DFT results

Crystal & Space group & System & Method & Result \\
\hline
trigonal barium hafnium vanadium oxide (BaHfV$_{2}$O$_{8}$) & P$\bar{3}$m1, #164 & - & HSE06 & formation energy -3.04 eV/atom \\
tetragonal strontium silver sulfide (SrAg$_{2}$S$_{2}$) & I4$_{1}$/amd, #141 & +1.5% uniaxial strain along [100] & SevenNet-0 (machine-learned potential) & E$_{strain}$ 0.642 meV per atom; applied uniaxial stress (σ > 0 for tension) 0.549 GPa \\